We ran PBE0-D3(BJ)/SMD//B3LYP-D4 on the aqueous cleavage of the Ge-O bond of Ge(OH)3-OSiH3 (a cluster model of SiGe's oxide) by H2O2 (keeping its O-O bond) (1 M etchant, 3 more waters treated explicitly, associative channel) (remark: this method missed its lab check; the change with temperature is unreliable) and found that its log10 of the Eyring rate per bond in s⁻¹ (80 °C, 1 mol/L of etchant) is 0.7.

We ran PBE0-D3(BJ)/SMD//B3LYP-D4 on the aqueous cleavage of the Ge-O bond of Ge(OH)2F-OSiH3 (a cluster model of SiGe's oxide) by H2O2 (keeping its O-O bond) (1 M etchant, 3 more waters treated explicitly, associative channel) (remark: this method missed its lab check; the change with temperature is unreliable) and found that its log10 of the Eyring rate per bond in s⁻¹ (80 °C, 1 mol/L of etchant) is 3.9.

We ran r2SCAN-D4/SMD//B3LYP-D4 on the aqueous cleavage of the Si-N bond of Si(NH2)2F-NHSiH3 (a cluster model of silicon nitride) by OH⁻ (4 further explicit waters, etchant at 1 mol/L, associative path) (remark: this method missed its lab check; the change with temperature is unreliable; ωB97M-V's Si-N barriers are far below those from measured etch rates) and found that its log10 of the Eyring rate per bond in s⁻¹ (80 °C, 1 mol/L of etchant) is 4.3.

When the aqueous cleavage of the Si-C bond of Si(OH)3-CH2Cl (a cluster model of a low-k film, as made or after a plasma) by acid hydrolysis with H3O⁺ (3 extra explicit H2O, [etchant] = 1 M, direct route, no adduct) is calculated with LC-ωPBE-D3(BJ)/SMD//B3LYP-D4 (remark: this method missed its lab check; the change with temperature is unreliable; probably too high, as the hydronium must stay beside the bond), the log10 of the Eyring rate per bond in s⁻¹ (80 °C, 1 mol/L of etchant) is -18.6 and the log10 of the Eyring rate per bond in s⁻¹ (160 °C, 1 mol/L of etchant) is -14.7.

When the aqueous cleavage of the Si-O bond of Si(OH)2(O⁻)-OSiH3 (a cluster model of SiO2 in an alkali) by water (neat H₂O, associative path, 3 added explicit H₂O) is calculated with LC-ωPBE-D3(BJ)/SMD//B3LYP-D4 (remark: this method missed its lab check; the change with temperature is unreliable), the log10 of the Eyring rate per bond in s⁻¹ (80 °C, in pure water) is 4.2 and the log10 of the Eyring rate per bond in s⁻¹ (160 °C, in pure water) is 5.5.

We ran LC-ωPBE-D3(BJ)/SMD//B3LYP-D4 on the aqueous GaCl2(H2O)-PH2 + HCl reaction (Ga–P cleavage, GaP cluster model) (pathway with the new ligand coordinating to the metal first, 3 additional explicit waters, preformed etchant complex at 1 mol/L) (remark: this method missed its lab check; the change with temperature is unreliable; the metal has fewer neighbors than in many solids, so may react far more easily than its film; the metal may hold too few waters; ωB97M-V's barriers on metals are below measured ones) and found that its log10 of the Eyring rate per bond in s⁻¹ (80 °C, 1 mol/L of preassociated etchant) is 8.0.

We ran ωB97M-V/C-PCM//B3LYP-D4 on the aqueous cleavage of the Si-N bond of Si(NHSiH3)2F-NHSiH3 (a cluster model of silicon nitride) by water (helped by NH4⁺) (1 M etchant, 3 more waters treated explicitly, associative channel) (remark: this method missed its lab check; the change with temperature is unreliable; ωB97M-V's Si-N barriers are far below those from measured etch rates) and found that its log10 of the Eyring rate per bond in s⁻¹ (80 °C, 1 mol/L of etchant) is -1.2.

We ran DLPNO-CCSD(T)/CBS//B3LYP-D4 plus ωB97M-V/SMD solvation on the cleavage of the Si–H bond in SiH(SiH3)2-H (Si cluster model) by aqueous OH⁻ (1 M etchant, 2 more waters treated explicitly, associative channel) (remark: this method missed its lab check; the change with temperature is unreliable; rough, as its top isn't a saddle) and found that its log10 of the Eyring rate per bond in s⁻¹ (80 °C, 1 mol/L of etchant) is 0.6.

We ran PBE0-D3(BJ)/SMD//B3LYP-D4 on the breaking of the Sn-O bond by aqueous F⁻ in tin silicate modeled as the cluster Sn(OH)3-OSi(OH)3 (with 3 extra explicit water molecules and 1 M etchant, route where the new group first attaches to the metal) (remark: this method missed its lab check; the change with temperature is unreliable; the metal has fewer neighbors than in many solids, so may react far more easily than its film; the metal may hold too few waters; ωB97M-V's barriers on metals are below measured ones; forms with a further bridge, which can be much lower, were left out) and found that its log10 of the Eyring rate per bond in s⁻¹ (80 °C, 1 mol/L of etchant) is 8.4.

We ran r2SCAN-D4/SMD//B3LYP-D4 on the aqueous cleavage of the B-O bond of [B(OH)F2-OSiH3]⁻ (a cluster model of borosilicate glass) by water (helped by H3PO4) (3 extra explicit H2O, [etchant] = 1 M, dissociative mechanism) (remark: this method missed its lab check; the change with temperature is unreliable) and found that its log10 of the Eyring rate per bond in s⁻¹ (80 °C, 1 mol/L of etchant) is 2.4 and its log10 of the Eyring rate per bond in s⁻¹ (160 °C, 1 mol/L of etchant) is 2.6.

When the aqueous cleavage of the Si-H bond of Si(GeH3)(OH)2-H (a cluster model of SiGe) by F⁻ (3 further explicit waters, etchant at 1 mol/L, associative path) is calculated with DLPNO-CCSD(T)/CBS//B3LYP-D4 plus ωB97M-V/SMD solvation (remark: this method missed its lab check; the change with temperature is unreliable), the log10 of the Eyring rate per bond in s⁻¹ (80 °C, 1 mol/L of etchant) is -0.7.

We ran r2SCAN-D4/SMD//B3LYP-D4 on the aqueous cleavage of the Si-Br bond of Si(SiH3)3-Br (a cluster model of silicon after a halogen's etch) by HF2⁻ (3 further explicit waters, etchant at 1 mol/L, associative path) (remark: this method missed its lab check; the change with temperature is unreliable; rough, as its top isn't a saddle) and found that its log10 of the Eyring rate per bond in s⁻¹ (80 °C, 1 mol/L of etchant) is 5.1.

When the hydrolysis of Si(NHSiH3)(OSiH3)(OH)-OSiH3 (a SiON cluster model) at the Si-O bond by liquid water (neat H₂O, associative path, 3 added explicit H₂O) is calculated with ωB97M-V/C-PCM//B3LYP-D4 (remark: this method missed its lab check; the change with temperature is unreliable), the log10 of the Eyring rate per bond in s⁻¹ (80 °C, in pure water) is -2.4 and the log10 of the Eyring rate per bond in s⁻¹ (160 °C, in pure water) is -1.5.

When the aqueous cleavage of the Si-O bond of SiF3-OAs(OH)2 (a cluster model of arsenic-doped oxide) by water (3 further explicit waters, in pure water, associative path) is calculated with ωB97M-V/C-PCM//B3LYP-D4 (remark: this method missed its lab check; the change with temperature is unreliable), the log10 of the Eyring rate per bond in s⁻¹ (80 °C, in pure water) is 7.1 and the log10 of the Eyring rate per bond in s⁻¹ (160 °C, in pure water) is 6.5.

When Si-Sn bond breaking by OH⁻(aq) in SiGeSn modeled as a Si(OH)3-SnH3 cluster (1 M etchant, 3 more waters treated explicitly, associative channel) is calculated with PBE0-D3(BJ)/SMD//B3LYP-D4 (remark: this method missed its lab check; the change with temperature is unreliable), the log10 of the Eyring rate per bond in s⁻¹ (80 °C, 1 mol/L of etchant) is 4.3.

When the aqueous cleavage of the Si-O bond of Si(CH3)3-OSi(OH)3 (a cluster model of a silylated oxide or low-k film) by acid hydrolysis with H3O⁺ (3 further explicit waters, etchant at 1 mol/L, direct path with no adduct) is calculated with LC-ωPBE-D3(BJ)/SMD//B3LYP-D4 (remark: this method missed its lab check; the change with temperature is unreliable; probably too high, as the hydronium must stay beside the bond), the log10 of the Eyring rate per bond in s⁻¹ (80 °C, 1 mol/L of etchant) is -3.3 and the log10 of the Eyring rate per bond in s⁻¹ (160 °C, 1 mol/L of etchant) is -2.0.

When the aqueous cleavage of the Si-O bond of Si(OSiH3)3-OH (a cluster model of SiO2) by OH⁻ (1 M etchant, 3 more waters treated explicitly, associative channel) is calculated with r2SCAN-D4/SMD//B3LYP-D4 (remark: this method missed its lab check; the change with temperature is unreliable), the log10 of the Eyring rate per bond in s⁻¹ (80 °C, 1 mol/L of etchant) is 2.5.

When the aqueous cleavage of the Sn-O bond of Sn(OH)3-OIn(OH)2(H2O) (a cluster model of an oxide of In, Ga, Zn or Sn, such as IGZO or ITO) by OH⁻ (hydrolysis reaction, 3 additional explicit waters, etchant concentration 1 mol/L) is calculated with LC-ωPBE-D3(BJ)/SMD//B3LYP-D4 (remark: this method missed its lab check; the change with temperature is unreliable; the metal has fewer neighbors than in many solids, so may react far more easily than its film; the metal may hold too few waters; ωB97M-V's barriers on metals are below measured ones; forms with a further bridge, which can be much lower, were left out), the log10 of the Eyring rate per bond in s⁻¹ (80 °C, 1 mol/L of etchant) is 7.0.

When water-induced rupture of the Si–Si bond in the model SiGe cluster SiH(GeH3)(SiH3)-SiH3 in aqueous medium (in neat water with 3 additional explicit waters, direct route without adduct formation) is calculated with ωB97M-V/C-PCM//B3LYP-D4 (remark: this method missed its lab check; the change with temperature is unreliable), the log10 of the Eyring rate per bond in s⁻¹ (80 °C, in pure water) is -11.2 and the log10 of the Eyring rate per bond in s⁻¹ (160 °C, in pure water) is -8.2.

When Si-O bond breaking by H2F3⁻(aq) in SiO2 modeled as a Si(OH)3-OSiH3 cluster (1 M etchant, 3 more waters treated explicitly, associative channel) is calculated with PBE0-D3(BJ)/SMD//B3LYP-D4 (remark: this method missed its lab check; the change with temperature is unreliable), the log10 of the Eyring rate per bond in s⁻¹ (80 °C, 1 mol/L of etchant) is 3.3.

When the aqueous cleavage of the Si-H bond of SiH(SiH3)2-H (a cluster model of silicon) by HF with acetic acid (3 extra explicit H2O, [preassociated etchant] = 1 M, associative mechanism) is calculated with LC-ωPBE-D3(BJ)/SMD//B3LYP-D4 (remark: this method missed its lab check; the change with temperature is unreliable), the log10 of the Eyring rate per bond in s⁻¹ (80 °C, 1 mol/L of preassociated etchant) is -1.2.

We ran LC-ωPBE-D3(BJ)/SMD//B3LYP-D4 on Ga-P bond breaking by OH⁻(aq) in GaP modeled as a Ga(OH)2(H2O)-PH2 cluster (no further explicit waters, etchant at 1 mol/L, hydrolysis) (remark: this method missed its lab check; the change with temperature is unreliable; the metal has fewer neighbors than in many solids, so may react far more easily than its film; the metal may hold too few waters; with so few waters the separated reactants lie too high, so the etchant seems too reactive; ωB97M-V's barriers on metals are below measured ones) and found that its log10 of the Eyring rate per bond in s⁻¹ (80 °C, 1 mol/L of etchant) is -2.1.

When the aqueous cleavage of the Si-N bond of Si(NHSiH3)3-NH2 (a cluster model of silicon nitride) by acid hydrolysis with H3O⁺ (3 further explicit waters, etchant at 1 mol/L, associative path) is calculated with DLPNO-CCSD(T)/CBS//B3LYP-D4 plus ωB97M-V/SMD solvation (remark: this method missed its lab check; the change with temperature is unreliable; ωB97M-V's Si-N barriers are far below those from measured etch rates), the log10 of the Eyring rate per bond in s⁻¹ (80 °C, 1 mol/L of etchant) is 6.9 and the log10 of the Eyring rate per bond in s⁻¹ (160 °C, 1 mol/L of etchant) is 7.0.

When the aqueous oxidation of the Si-Si bond of SiF-Si across the dimer of a nine-atom cage cut from Si(100) and capped with H (a cluster model of silicon) by peracetic acid (3 further explicit waters, etchant at 1 mol/L, multistep oxidation) is calculated with LC-ωPBE-D3(BJ)/SMD//B3LYP-D4 (remark: this method missed its lab check; the change with temperature is unreliable), the log10 of the Eyring rate per bond in s⁻¹ (80 °C, 1 mol/L of etchant) is -1.2.

When Si–C bond cleavage by aqueous OH⁻ in the low-k organosilicate cluster model SiF3-CH3 (1 M etchant, 2 more waters treated explicitly, associative channel) is calculated with PBE0-D3(BJ)/SMD//B3LYP-D4 (remark: this method missed its lab check; the change with temperature is unreliable), the log10 of the Eyring rate per bond in s⁻¹ (80 °C, 1 mol/L of etchant) is -7.8.

We ran ωB97M-V/C-PCM//B3LYP-D4 on the aqueous cleavage of the In-O bond of In(OH)2(H2O)-OGa(OH)2(H2O) (a cluster model of an oxide of In, Ga, Zn or Sn, such as IGZO or ITO) by H3PO4 (3 further explicit waters, etchant at 1 mol/L, a path on which the metal first binds the new group) (remark: this method missed its lab check; the change with temperature is unreliable; the metal has fewer neighbors than in many solids, so may react far more easily than its film; the metal may hold too few waters; ωB97M-V's barriers on metals are below measured ones; forms with a further bridge, which can be much lower, were left out) and found that its log10 of the Eyring rate per bond in s⁻¹ (80 °C, 1 mol/L of etchant) is 5.9 and its log10 of the Eyring rate per bond in s⁻¹ (160 °C, 1 mol/L of etchant) is 7.1.

When the aqueous cleavage of the Ge-N bond of Ge(OH)3-NH2 (a cluster model of the oxidised surface of a nitride of Ge) by H3PO4 (3 further explicit waters, etchant at 1 mol/L, associative path) is calculated with LC-ωPBE-D3(BJ)/SMD//B3LYP-D4 (remark: this method missed its lab check; the change with temperature is unreliable), the log10 of the Eyring rate per bond in s⁻¹ (80 °C, 1 mol/L of etchant) is 6.2 and the log10 of the Eyring rate per bond in s⁻¹ (160 °C, 1 mol/L of etchant) is 7.5.

We ran r2SCAN-D4/SMD//B3LYP-D4 on Ge-Si bond breaking by HF2⁻(aq) in SiGe modeled as a Ge(GeH3)2(OH)-SiH3 cluster (3 extra explicit H2O, [etchant] = 1 M, direct route, no adduct) (remark: this method missed its lab check; the change with temperature is unreliable; ωB97M-V's barriers for Ge and SiGe are far above those from measured etch rates) and found that its log10 of the Eyring rate per bond in s⁻¹ (80 °C, 1 mol/L of etchant) is -9.6.

When the aqueous oxidation of the Ge-H bond of GeH(GeH3)2-H (a cluster model of germanium) by H2O2 (no further explicit waters, etchant at 1 mol/L, one-step oxidation) is calculated with PBE0-D3(BJ)/SMD//B3LYP-D4 (remark: this method missed its lab check; the change with temperature is unreliable; a closed shell was kept, though an open one is lower; B3LYP-D4 and ωB97M-V disagree, so the saddle may be misplaced; ωB97M-V's barriers for Ge and SiGe are far above those from measured etch rates), the log10 of the Eyring rate per bond in s⁻¹ (80 °C, 1 mol/L of etchant) is -6.4.

We ran PBE0-D3(BJ)/SMD//B3LYP-D4 on the aqueous cleavage of the Hf-O bond of Hf(OH)3-OTi(OH)3 (a cluster model of doped or mixed HfO2) by HF (with 3 extra explicit water molecules and 1 M etchant, route where the new group first attaches to the metal) (remark: this method missed its lab check; the change with temperature is unreliable; the metal has fewer neighbors than in many solids, so may react far more easily than its film; the metal may hold too few waters; ωB97M-V's barriers on metals are below measured ones; forms with a further bridge, which can be much lower, were left out) and found that its log10 of the Eyring rate per bond in s⁻¹ (80 °C, 1 mol/L of etchant) is 3.3.

When the H3PO4-aided reaction of Si(NH2)3-NH2 (SiN cluster model) with liquid water to break the Si-N bond (1 M etchant, 3 more waters treated explicitly, associative channel) is calculated with r2SCAN-D4/SMD//B3LYP-D4 (remark: this method missed its lab check; the change with temperature is unreliable; ωB97M-V's Si-N barriers are far below those from measured etch rates), the log10 of the Eyring rate per bond in s⁻¹ (80 °C, 1 mol/L of etchant) is 7.3 and the log10 of the Eyring rate per bond in s⁻¹ (160 °C, 1 mol/L of etchant) is 8.1.

We ran LC-ωPBE-D3(BJ)/SMD//B3LYP-D4 on the aqueous oxidation of the Si-H bond of Si(OSiH3)(SiH3)(OH)-H (a cluster model of silicon with oxygen) by H2O2 (microsolvated by 3 additional H2O, c(etchant) = 1 mol/L, oxidation in multiple steps) (remark: this method missed its lab check; the change with temperature is unreliable) and found that its log10 of the Eyring rate per bond in s⁻¹ (80 °C, 1 mol/L of etchant) is -9.1.